Calculated properties

Crystal, Space group, System, Theory, Remark, Result
fcc Cu Σ17(410)[001] STGB with a solute C atom, -, "minimum-energy interstitial configuration, one solute per 0.79 nm²", r2SCAN, this method missed its lab check, segregation energy from an interstitial site in bulk Cu (negative if bound) -1.00 eV
clean RuAl(110) surface, -, "C atom (in C2H5; bonded to 2 H and C, and to 2 Ru of the surface) of reacted ZnEt2 (split into C2H5Zn (on Ru) and C2H5 (on Ru)), 1.00 nm⁻² coverage", r2SCAN+rVV10, other products may be lower, shortest bond length C-H 1.10 Å; longest bond length C-H 1.16 Å; bond length C-C 1.50 Å; shortest bond length C-Ru (to the surface) 2.21 Å; longest bond length C-Ru (to the surface) 2.30 Å; height above the adsorbate-free surface's top heavy atom 1.8 Å
InGaZnO₄ (amorphous), -, "In atom (bonded to 5 O; to 6 O without the defect; 2.15 Å from the defect) at an O vacancy (charge +2; the missing O was bonded to 3 In and 1 Ga; nearest metals In at 2.2 Å, Ga at 2.4 Å, In at 2.4 Å, In at 2.6 Å and Ga at 3.4 Å)", r2SCAN, "such values missed their lab check, which had only other elements; a learned potential made the glass", quadrupole coupling C_Q of ¹¹⁵In 231 MHz; field-gradient asymmetry η 0.74
dissociation of Mo(HCl)NCl₃* into MoNCl₃* and HCl* on Mo/N-terminated β-Mo₂N(001), -, -, r2SCAN+rVV10//rev-vdW-DF2, "the same calculation in rev-vdW-DF2 missed its lab check; only an estimate, as no saddle converged", activation barrier from the adsorbed reactant 0.26 eV
clean TiN(100) surface, -, "Cl atom (bonded to Si, and to Ti of the surface; one of 3 alike) of intact adsorbed SiHCl3, 0.86 nm⁻² coverage", RPBE ΔSCF on r2SCAN+rVV10 geometries, "its lab check passed, but had no case like this; at best metastable, as a reacted form is lower", "core-level Cl 2p3/2 binding energy (from the Fermi level, calibrated to one measured line) 199.78 eV"
gaseous CoCl2Br, -, name: bromodichlorocobalt, ωB97M-V without VV10//ωB97X-D3(BJ), -, dipole moment 0.36 D
W (tungsten), Im3̄m, "substitutional Si on the W site at the 1/2⟨111⟩ screw dislocation, slip vector 1/2⟨111⟩, line sense along ⟨111⟩, one defect per 8.2 Å of dislocation length", r2SCAN on PBEsol geometries, this method missed its lab check, binding energy to the dislocation (positive if they attract) 0.84 eV
ferroelectric o-phase (Pca21) Hf₀.₅Zr₀.₅O₂ (001) layer between two grounded Ti-terminated TiN (111) contacts, -, "8 cation planes thick, ordered alloy, rock-salt TiN strained to fit the film, abrupt single-domain model, polarization counted from cubic fluorite, with 1/2 O added for each outermost cation at its top interface, at the top electrode", PBEsol with a finer k-mesh on r2SCAN+rVV10 geometries, the same calculation in r2SCAN+rVV10 missed its lab check; includes any change in the interface's bonding, change in the electron barrier on polarization switching (pointing away from the electrode minus toward it) 0.17 eV
gaseous Co3(CO)9Se, -, "from the crystal with space group P-1, 2 formula units per primitive cell", rev-vdW-DF2, -, dipole moment 1.19 D; mean Co-C bond length 1.783 Å; mean Co-Se bond length 2.285 Å; mean bridged Co-Co distance 2.649 Å
reaction Ir(MeCp)(chd)* → Ir(chd)* + (MeCp)* on Ir(111) precovered with 5.0 O per nm², -, "1.61 nm² cell, chd: 1,3-cyclohexadiene", harmonic transition-state theory on rev-vdW-DF2, "this method missed its lab check on clean surfaces' barriers; the barrier may be too high, as the path starts above the reactants' lowest state; any barrier to entering the layer is left out; DFT didn't follow the whole path; may be too fast, as any rise to the separated fragments isn't counted", "log10 of the reaction probability per collision from the gas (300 °C, if the layer doesn't block it) -0.2"
amorphous oxide of In and Zn in the atomic ratio 1:1, -, "In atom (bonded to 6 O; 3.51 Å from the defect) at interstitial H (charge -1; as a hydroxyl; nearest metals Zn at 2.0 Å, In at 2.4 Å, In at 2.7 Å, In at 2.7 Å and In at 3.0 Å)", HSE06 on r2SCAN geometries, "such values missed their lab check, which had only other elements; a learned potential made the glass; metals trap two of the electrons, and in HSE06 such forms are almost never as stable as charge +1", quadrupole coupling C_Q of ¹¹⁵In 196 MHz
clean rutile SnO₂(110) surface after O → 2 Cl exchange at 1.6 O sites per nm², -, 1.29 nm² slab cell, r2SCAN+rVV10, sensitive to the slab's thickness, shift of the vacuum level from the unmodified surface (against the potential deep in the slab) 0.28 eV
beta-silicon nitride, P6₃/m, "interstitial Zn, charge state +2, free-carrier scattering neglected, defect concentration 1 × 10²⁰ cm⁻³", PBEsol (partly with r2SCAN force constants) + T-matrix and Boltzmann transport, "the same calculation in r2SCAN missed its lab check on dopants that give free carriers; the defect's scattering is probably a little low; this method makes the pure crystal's conductivity far too high; rough, as an atom is too loosely held to be harmonic", lattice thermal conductivity at 300 K (perpendicular to c) 74.8 W/(m K); lattice thermal conductivity at 300 K (along c) 167 W/(m K)
the aqueous cleavage of the Ge-Ge bond of GeH(SiH3)2-GeH3 (a cluster model of SiGe) by HF, -, "3 further explicit waters, etchant at 1 mol/L, direct path with no adduct", PBE0-D3(BJ)/SMD//B3LYP-D4, this method missed its lab check; the change with temperature is unreliable; ωB97M-V's barriers for Ge and SiGe are far above those from measured etch rates, "log10 of the Eyring rate per bond in s⁻¹ (80 °C, 1 mol/L of etchant) -14.3"
Ga₂O₃ (amorphous), -, "O atom (bonded to 3 Ga; to 4 Ga without the defect; 3.63 Å from the defect) at interstitial H (charge +1; as a hydroxyl; nearest metals Ga at 2.4 Å, Ga at 2.5 Å, Ga at 3.0 Å, Ga at 3.3 Å and Ga at 3.4 Å)", LAK on r2SCAN geometries, such values missed their lab check; a learned potential made the glass, quadrupole coupling C_Q of ¹⁷O 2.92 MHz
clean Pt(111) surface, -, "reaction Mo(PhEt)2 → Mo(PhEt)* + PhEt* (Mo(PhEt)2 = bis(ethylbenzene)molybdenum), in-plane cell area 1.07 nm²", optB88-vdW//r2SCAN+rVV10, "r2SCAN+rVV10 missed its lab check on barriers; crowded by its periodic images; from a constrained structure, not a true saddle; its electronic state is in doubt; the adsorbed molecule has a nearly broken bond", activation barrier (from the adsorbed state) 0.28 eV
"slab model of the orthorhombic Pca21 ZrO₂ (100) surface (free-standing, 4 cation layers)", -, "top and bottom surfaces each losing 2 O per 26 Å² cell and gaining 2 F per O lost, polar direction c", one-shot HSE06 on r2SCAN+rVV10 orbitals and geometries, this method missed its lab check; the k-mesh can miss a band edge, "ionisation energy (from the bulk band edge, mean of both faces) 10.14 eV"
Hf(HCl)(NH)Cl₂ adsorbed on the Hf/N-terminated HfN(100) surface, -, -, rev-vdW-DF2, -, Hf-N bond length within the adsorbate 1.94 Å; N-H bond length within the adsorbate 1.02 Å
SiCl2 adsorbed on Ni/Si-terminated NiSi(111) precovered with 3.5 Cl per nm², -, 1.16 nm² cell, RPBE//rev-vdW-DF2, the same calculation in rev-vdW-DF2 missed its lab check on clean surfaces, adsorption energy (negative if bound) -0.91 eV; change in adsorption energy from the clean surface (positive if weaker) 0.88 eV
perovskite-phase BaTiO₃ with Ca occupying 2 of the Ba sites in 8 formula units, -, "single quasirandom supercell, fully relaxed at zero pressure, P4mm phase, pseudocubic lattice parameters a ≤ b ≤ c", LDA, not checked against measurements; the perovskite cell's tilts and polarity may come from its cation order, mean bond angle at the anions that join octahedra 173.3 degrees
an O vacancy with 2 N in place of 2 O beside it near the interface of amorphous Al2O3 on amorphous InGaZn4O7, -, 0.1 Å into the amorphous Al2O3 from interface 1, HSE06, one site in one model; the defect moves or rebonds away from this site, net spin moment (charge state 0) 0.00 μB
ferroelectric orthorhombic hafnium oxide, -, "vacancy–H defect pair (V_Hf–Hᵢ), charge -3, C1 symmetry, atom: the defect's H, with 1 O as neighbours", r2SCAN, -, "on-site force constant (stiffest axis, with all other atoms held) 47.9 eV/Å²; on-site force constant (middle axis, with all other atoms held) 2.42 eV/Å²; on-site force constant (softest axis, with all other atoms held) 0.74 eV/Å²; harmonic zero-point energy with H less that with D 85 meV"
gaseous GeMe2(Me-amd), -, "name: (N,N'-dimethylacetamidinato)dimethylgermanium", ωB97M-V//ωB97X-D3(BJ), not checked against measurements, adiabatic ionization energy 4.28 eV
extra Sb atom in fluorosilicate glass (SiOF) with 7% F, -, "q = 0, mean over supercells", r2SCAN, not checked against measurements; the glass is a bond-switching model, barrier to migrate 10 Å from its lowest site 1.90 eV
near-interface N vacancy in SiO₂/Si₃N₄, -, "layer: amorphous Si₃N₄, distance from interface 2: 0.3 Å, bonded atoms: 3 Si", HSE06, one site in one model; a metastable level; this method missed its lab check; includes rebonding, vertical level above valence band of amorphous Si3N4 (charge 0 to -1) 3.88 eV; relaxation energy after the vertical transition (charge 0 to -1) 1.82 eV; vertical level above valence band of amorphous Si3N4 (charge -1 to 0) 0.41 eV; relaxation energy after the vertical transition (charge -1 to 0) 1.65 eV; mass-weighted displacement ΔQ between the charge states (0/-1) 5.6 amu^½ Å
α-quartz SiO2, P3221, "Se on O's site, charge -1, spin 1/2, about C1 symmetry, nucleus: O with 2 Si at 1.60 to 1.62 Å, 4.09 Å from the atom with the most spin", HSE06, this charge is never the stable one, net p spin on the atom (in its PAW sphere) 0.002 electrons
oxygen vacancy (V_O) in amorphous indium gallium zinc oxide with In:Ga:Zn = 1:3:2, -, 168-atom model no. 7, HSE06 (relaxed in HSE06), a learned potential made the glass; not checked against measurements; the RPA puts such levels lower in energy, "transition level below conduction band (+2/0, between each charge's most stable site) 0.52 eV"
Co guest atoms at the symmetric (112̄4)[11̄00] tilt boundary of hcp Ru, -, "on Ru sites, solute coverage 3.1 atoms/nm²", LDA, the functionals differ on the solute's moment, magnetic moment of the Co solute 0.00 μB
SiH₂F₂/NbSi₂(101̄2) (Si-terminated), -, -, rev-vdW-DF2, "some starts fell apart, so it may be short-lived", shortest bond from adsorbate Si to surface Nb 2.69 Å; shortest bond from adsorbate Si to surface Si 2.70 Å; shortest bond from adsorbate H to surface Nb 1.90 Å; F-Si bond length within the adsorbate 1.62 Å; longest Si-H bond length within the adsorbate 1.68 Å
Ru/Si-terminated CsCl-type RuSi(110) with one Ru atom replaced by B at a depth of 4.2 Å, -, B shifts off the site during geometry optimization, rev-vdW-DF2, -, height of B above the clean surface's top atoms -3.23 Å; displacement of B from the lattice site 1.90 Å; distance from B to the nearest Si 1.88 Å; distance from B to the nearest Ru 2.13 Å; Bader charge of B -1.21 e; largest displacement of a host atom 0.48 Å
wurtzite gallium nitride, P6₃mc, "Ge-on-N substitution, overall spin moment 2 μB when the defect charge is +3, 3 μB when it is +2", HISS, one charge is never the lowest (negative U); the same atoms are lower as another defect; the spin is unsure; a lower electronic state was found; such values missed their lab check, vertical emission energy if radiative (electron capture at charge +3) 0.80 eV; vertical photoionization energy (hole release from charge +3) 3.26 eV
aqueous Si(OH)₃-Cl + H2O reaction (Si-Cl cleavage), -, "3 additional explicit water molecules, pure water, associative mechanism", DLPNO-CCSD(T)/CBS//B3LYP-D4 plus ωB97M-V/SMD solvation, this method missed its lab check, "Gibbs energy barrier at 25 °C (largest rise from the reactants or any minimum reached first) 43.9 kJ/mol; log10 of the Eyring rate per bond in s⁻¹ (25 °C, in pure water) 5.1"